Crystal	Space group	System	Method	Result
Mg8S7Se	P3m1	+1% uniaxial strain along [0001]	PBEsol+D3(BJ)	average electron effective mass 0.24 m_0
CdHfO3	R3c	-	DFT-PBE	formation energy -2.54 eV/atom